First-principles data

* KVO₃ (space group Pbcm): r2SCAN meta-GGA shear modulus of elasticity 11.4 GPa, tensile modulus 30.6 GPa, Poisson's ratio (μ) 0.34, crystallographic density D_x 2.93 g/cm^3, bulk modulus B 31.9 GPa, universal anisotropy factor A_U 12 [lab value: density 2.9 g/cm³ (orthorhombic, directly measured), bulk modulus 84.7 GPa (single crystal, linear P-V fit, diamond-anvil single-crystal XRD)]
* LaPdAgAl₂ (space group P4/nmm): r2SCAN meta-GGA shear modulus of elasticity 28.9 GPa, tensile modulus 78.2 GPa, Poisson's ratio (μ) 0.35, crystallographic density D_x 6.56 g/cm^3, bulk modulus B 89.2 GPa, universal anisotropy factor A_U 0.57